Computed values

Formula & Space group & Theory & Density [g cm⁻³] & Energy relative to the most stable decomposition products [meV per atom] & observed \\
\hline
KNdS$_2$O$_8$ & P$\bar{1}$ & r2SCAN+rVV10 & 4.03 & -41 & density 3.78 g/cm³ (triclinic, X-ray) \\